Simulation summary

According to PBEsol, m-phase HfO2 (P21/c) with a tellurium content of 12.5% of all cations (stress-free, one quasi-random Hf28Te4O64 cell) (remark: not checked against measurements) has a total energy difference with respect to the polar Pca2_1 polymorph of -59.4 meV per formula unit.
At the r²SCAN level, ZrO2 + 3.12 at.% Y + 3.12 at.% Ta (cation basis), orthorhombic Pbca, antipolar (stress-free, one quasi-random Zr30YTaO64 cell) (remark: not checked against measurements) shows a total energy difference with respect to the polar Pca2_1 polymorph of -10.3 meV per formula unit.
According to r²SCAN+rVV10, ZrO2:Gd,Ce (antipolar Pbca, Gd = 6.25% of cations, Ce = 3.12% of cations, compensating V_O = 1.56% of O sites) (stress-free, one quasi-random Zr29Gd2CeO63 cell) (remark: not checked against measurements) has a total energy difference with respect to the polar Pca2_1 polymorph of -5.3 meV per formula unit.
At the r²SCAN level, antipolar orthorhombic HfO2 (space group Pbca) with substitutional scandium at 6.25% of cation sites, charge-compensating vacancies at 1.56% of O sites and uncompensated vacancies at another 1.56% of O sites (stress-free, one quasi-random Hf30Sc2O62 cell) (remark: not checked against measurements) shows a total energy difference with respect to the polar Pca2_1 polymorph of -10.5 meV per formula unit.
According to r²SCAN+rVV10, tetragonal (P42/nmc) Hf0.5Zr0.5O2 with Pb on 9.38% of the cation sites and compensating vacancies on 4.69% of the O sites (stress-free, one quasi-random Zr15Hf14Pb3O61 cell) (remark: this method missed its lab check; the tetragonal cell is distorted, and is tetragonal only on average) has a total energy difference with respect to the polar Pca2_1 polymorph of -15.2 meV per formula unit.
At the r²SCAN level, tetragonal (P42/nmc) Hf0.5Zr0.5O2 co-doped with Y on 6.25% and Ti on 3.12% of the cation sites, with compensating vacancies on 1.56% of the O sites (stress-free, one quasi-random Zr15Hf14Y2TiO63 cell) (remark: the same calculation in r2SCAN+rVV10 missed its lab check) shows a total energy difference with respect to the polar Pca2_1 polymorph of 12.5 meV per formula unit.
At the LDA level, HfO2:Y,Ce (antipolar Pbca, Y = 6.25% of cations, Ce = 3.12% of cations, compensating V_O = 1.56% of O sites) (stress-free, one quasi-random Hf29Y2CeO63 cell) (remark: not checked against measurements) shows a total energy difference with respect to the polar Pca2_1 polymorph of -10.0 meV per formula unit.
According to HSE06 on r²SCAN+rVV10 geometries, tetragonal (P42/nmc) Hf0.5Zr0.5O2 co-doped with La on 3.12% and Y on 3.12% of the cation sites, with compensating vacancies on 1.56% of the O sites (stress-free, one quasi-random Hf15Zr15LaYO63 cell) (remark: the same calculation in r2SCAN+rVV10 missed its lab check; the tetragonal cell is distorted, and is tetragonal only on average) has a total energy difference with respect to the polar Pca2_1 polymorph of 18.1 meV per formula unit.
According to LDA, antipolar orthorhombic (Pbca) ZrO2 with Sc on 12.5% of the cation sites and compensating vacancies on 3.12% of the O sites (stress-free, one quasi-random Zr28Sc4O62 cell) (remark: not checked against measurements; the polar phase is strongly distorted) has a total energy difference with respect to the polar Pca2_1 polymorph of 1.9 meV per formula unit.
At the LDA level, antipolar o-ZrO2 (Pbca) doped with 3.12 cat.% Y and with F on 1.56% of the anion sites (stress-free, one quasi-random Zr31YO63F cell) (remark: not checked against measurements) shows a total energy difference with respect to the polar Pca2_1 polymorph of -12.0 meV per formula unit.
At the r²SCAN level, tetragonal (P42/nmc) HfO2 with Al on 12.5% of the cation sites and compensating vacancies on 3.12% of the O sites, with the dopants clustered on neighbouring sites (stress-free, Hf28Al4O62 cell) (remark: the same calculation in r2SCAN+rVV10 missed its lab check; the tetragonal cell is distorted, and is tetragonal only on average) shows a total energy difference with respect to the polar Pca2_1 polymorph of -1.7 meV per formula unit.
According to HSE06 on r²SCAN+rVV10 geometries, the antipolar Pbca phase of Hf0.5Zr0.5O2 with 6.25% of anion sites occupied by N and 3.12% of O sites left vacant for charge compensation (stress-free, one quasi-random Hf16Zr16O58N4 cell) (remark: not checked against measurements) has a total energy difference with respect to the polar Pca2_1 polymorph of 8.9 meV per formula unit.
At the PBEsol level, tetragonal (P42/nmc) HfO2 co-doped with 6.25 at.% Lu and 6.25 at.% Ta (cation basis) (stress-free, one quasi-random Hf28Lu2Ta2O64 cell) (remark: the same calculation in r2SCAN+rVV10 missed its lab check; the tetragonal cell is distorted, and is tetragonal only on average) shows a total energy difference with respect to the polar Pca2_1 polymorph of 61.4 meV per formula unit.
At the PBEsol level, Zr:HfO2 in the monoclinic P21/c structure at 25% cation substitution, the dopants filling consecutive adjacent cation planes normal to the polar phase's c axis (stress-free, Hf24Zr8O64 cell) (remark: not checked against measurements) shows a total energy difference with respect to the polar Pca2_1 polymorph of -58.4 meV per formula unit.
At the LDA level, Fe-doped monoclinic Hf0.5Zr0.5O2 (P21/c) with Fe on 18.8% of cation sites and charge-compensating vacancies on 4.69% of O sites (stress-free, one quasi-random Hf13Zr13Fe6O61 cell) (remark: not checked against measurements; an electronic state is unsure) shows a total energy difference with respect to the polar Pca2_1 polymorph of -53.7 meV per formula unit.
At the LDA level, m-phase ZrO2 (P21/c) with a tin content of 3.12% of all cations (stress-free, one quasi-random Zr31SnO64 cell) (remark: not checked against measurements) shows a total energy difference with respect to the polar Pca2_1 polymorph of -36.9 meV per formula unit.
According to r²SCAN, monoclinic Hf0.5Zr0.5O2 of space group P21/c doped with Al (6.25% of cation sites) and Ce (3.12% of cation sites), compensated by vacancies on 1.56% of O sites (stress-free, one quasi-random Zr15Hf14Al2CeO63 cell) (remark: not checked against measurements) has a total energy difference with respect to the polar Pca2_1 polymorph of -43.8 meV per formula unit.
According to HSE06 on r²SCAN+rVV10 geometries, Al-doped antipolar orthorhombic Pbca HfO2 with 6.25% Al on the cation sites and 1.56% charge-compensating O vacancies on the O sites (stress-free, one quasi-random Hf30Al2O63 cell) (remark: not checked against measurements) has a total energy difference with respect to the polar Pca2_1 polymorph of 7.8 meV per formula unit.
At the PBEsol level, t-HfO2:Pb (P42/nmc) with 3.12% Pb on the cation sublattice and 1.56% charge-compensating V_O on the O sublattice (stress-free, one quasi-random Hf31PbO63 cell) (remark: the same calculation in r2SCAN+rVV10 missed its lab check; the tetragonal cell is distorted, and is tetragonal only on average) shows a total energy difference with respect to the polar Pca2_1 polymorph of 52.7 meV per formula unit.
According to PBEsol, antipolar orthorhombic (Pbca) HfO2 with Zr on 50% of the cation sites (stress-free, one quasi-random Hf16Zr16O64 cell) (remark: not checked against measurements) has a total energy difference with respect to the polar Pca2_1 polymorph of -13.9 meV per formula unit.
At the LDA level, m-phase HfO2 (P21/c) with a tin content of 6.25% of all cations (stress-free, one quasi-random Hf30Sn2O64 cell) (remark: not checked against measurements) shows a total energy difference with respect to the polar Pca2_1 polymorph of -44.3 meV per formula unit.
At the PBEsol level, t-Hf0.5Zr0.5O2:Pb (P42/nmc) with 3.12% Pb on the cation sublattice and 1.56% charge-compensating V_O on the O sublattice (stress-free, one quasi-random Zr16Hf15PbO63 cell) (remark: the same calculation in r2SCAN+rVV10 missed its lab check; the tetragonal cell has distorted in this method) shows a total energy difference with respect to the polar Pca2_1 polymorph of 42.5 meV per formula unit.
According to PBEsol, Sm-doped antipolar orthorhombic Pbca HfO2 with 18.8% Sm on the cation sites and 4.69% charge-compensating O vacancies on the O sites (stress-free, one quasi-random Hf26Sm6O61 cell) (remark: not checked against measurements; the polar phase is strongly distorted; a more distorted form of the stress-free antipolar phase is lower) has a total energy difference with respect to the polar Pca2_1 polymorph of 5.5 meV per formula unit.
At the PBEsol level, tetragonal (P42/nmc) ZrO2 co-doped with La on 6.25% and Gd on 6.25% of the cation sites, with compensating vacancies on 3.12% of the O sites (stress-free, one quasi-random Zr28La2Gd2O62 cell) (remark: the same calculation in r2SCAN+rVV10 missed its lab check; the polar phase is strongly distorted) shows a total energy difference with respect to the polar Pca2_1 polymorph of -33.0 meV per formula unit.
According to LDA, tetragonal (P42/nmc) ZrO2 with Ce on 6.25% of the cation sites, the dopants occupying adjacent cation planes in turn, normal to the c axis of the polar phase (stress-free, Zr30Ce2O64 cell) (remark: the same calculation in r2SCAN+rVV10 missed its lab check) has a total energy difference with respect to the polar Pca2_1 polymorph of -5.7 meV per formula unit.
At the r²SCAN level, non-polar orthorhombic (Pbcn) HfO2 with Ce on 6.25% of the cation sites, with the dopants filling adjacent cation planes in turn, normal to the polar phase's c axis (stress-free, Hf30Ce2O64 cell) (remark: not checked against measurements) shows a total energy difference with respect to the polar Pca2_1 polymorph of 21.1 meV per formula unit.
According to r²SCAN, non-polar orthorhombic (Pbcn) HfO2 with Sn on 3.12% of the cation sites and uncompensated vacancies on 3.12% of the O sites (stress-free, one quasi-random Hf31SnO62 cell) (remark: not checked against measurements) has a total energy difference with respect to the polar Pca2_1 polymorph of 21.4 meV per formula unit.
At the r²SCAN level, Nd-doped antipolar orthorhombic Pbca HfO2 with 12.5% Nd on the cation sites and 3.12% charge-compensating O vacancies on the O sites (stress-free, one quasi-random Hf28Nd4O62 cell) (remark: not checked against measurements; the polar phase is strongly distorted) shows a total energy difference with respect to the polar Pca2_1 polymorph of -4.0 meV per formula unit.
According to r²SCAN+rVV10, HfO2 with the monoclinic P21/c structure and dual cation substitution by La (6.25%) and Mo (3.12%) (stress-free, one quasi-random Hf29La2MoO64 cell) (remark: not checked against measurements) has a total energy difference with respect to the polar Pca2_1 polymorph of -21.7 meV per formula unit.
According to LDA, monoclinic (P21/c) Hf0.5Zr0.5O2 with Ge on 18.8% of the cation sites (stress-free, one quasi-random Hf13Zr13Ge6O64 cell) (remark: not checked against measurements; the polar phase is strongly distorted; the monoclinic phase is strongly distorted) has a total energy difference with respect to the polar Pca2_1 polymorph of -36.0 meV per formula unit.
According to r²SCAN, t-ZrO2:Ga (P42/nmc) with 6.25% Ga on the cation sublattice and 1.56% charge-compensating V_O on the O sublattice (stress-free, one quasi-random Zr30Ga2O63 cell) (remark: the same calculation in r2SCAN+rVV10 missed its lab check) has a total energy difference with respect to the polar Pca2_1 polymorph of -0.4 meV per formula unit.
According to LDA, Gd-doped antipolar orthorhombic Pbca HfO2 with 6.25% Gd on the cation sites and 1.56% charge-compensating O vacancies on the O sites (stress-free, one quasi-random Hf30Gd2O63 cell) (remark: not checked against measurements) has a total energy difference with respect to the polar Pca2_1 polymorph of -10.8 meV per formula unit.